DFT results

Formula & Space group & System & Functional & Remark & Calculated bandgap energy [eV] & observed \\
\hline
LaZr$_{2}$Ir$_{2}$ (100) & I4/mmm & 9.0 Å film & HSE & - & 0.00 & - \\
Zr$_{5}$MoRh$_{4}$ (110) & P4/mmm & 7.0 Å film & r²SCAN & - & 0.00 & - \\
TlCrO$_{2}$Cl$_{2}$ & Pmm2 & isolated sheet, 2 layers & r2SCAN+rVV10 & - & 0.52 & - \\
ordered Ga$_{0.75}$Al$_{0.25}$P$_{0.25}$As$_{0.75}$ & P3m1 & - & GGA-PBEsol & - & 0.82 & - \\
Pb$_{4}$Sb$_{2}$O & I4mm & - & GGA-PBEsol & - & 0.00 & - \\
TaWMo$_{2}$C$_{4}$ (11-20) & P3m1 & 5.8 Å film & LDA & - & 0.00 & - \\
ordered MgGe$_{0.5}$Si$_{0.5}$N$_{2}$ & Pmn2$_{1}$ & - & PBEsol+D3(BJ) & - & 2.46 & - \\
CsSrCaO6I & R3 & - & HSEsol & - & 4.25 & - \\
VRu & - & slab model of the (110) surface, about 8 Å thick, with Mn for the outermost Ru & PBEsol+DMFT & - & 0.00 & - \\
YMoN$_{3}$ & P2$_{1}$/m & - & revTPSS & - & 1.33 & - \\
AgCuF$_{6}$ (11-20) & R-3 & 7.9 Å film & HSE & - & 1.32 & - \\
LaAgSeTe (11-20) & R-3m & 9.5 Å film & HSE & - & 2.37 & - \\
ordered Hf$_{0.5}$Zr$_{1.5}$N (010) & Amm2 & 3.8 Å film & r²SCAN & - & 0.00 & - \\
ordered Sc$_{0.6}$Ga$_{0.4}$N & - & slab model of the (001) surface, about 8 Å thick ({110} on the underlying cubic axes) & HSE & - & 0.90 & - \\
WPd3Cu2 & P4/mmm & (110) surface, 3.9 Å film & r²SCAN & - & 0.00 & - \\
gamma-copper(I) iodide (110) & - & 12.6 Å film & HSE & - & 2.91 & bulk CuI (F-43m): band gap 2.95 eV (298 K) \\
anti-CdCl2-type cesium oxide (11-20) & - & 12.4 Å film & PBE0@PBE & - & 2.75 & bulk Cs2O (R-3m): band gap 2.0 eV \\
Cr$_{4}$Ni (010) & Fmmm & 7.7 Å film & N12 & - & 0.00 & - \\
Pd3Ni & P63/mmc & (0001) surface, 4.4 Å film & PBEsol+SOC & - & 0.00 & - \\
BaSrCl4 & R-3m & - & BLYP & - & 5.37 & - \\
Sc$_{3}$InGa$_{4}$O$_{12}$ & C2/m & - & HSE & - & 4.38 & - \\
Nb$_{7}$Fe$_{6}$ mu phase & - & - & GGA-PBEsol & - & 0.00 & - \\
HfSeTe & Cm & - & r²SCAN & - & 0.00 & - \\
B2 zirconium cobalt (110) & Pm-3m & 13.3 Å film & MVS & not the ground state & 0.00 & - \\